Calculated properties

| Compound | Symmetry | Functional | Calculated direct band gap [eV] |
|---|---|---|---|
| C2N2O6S2 | C2/c, #15 | HISS | 6.098 |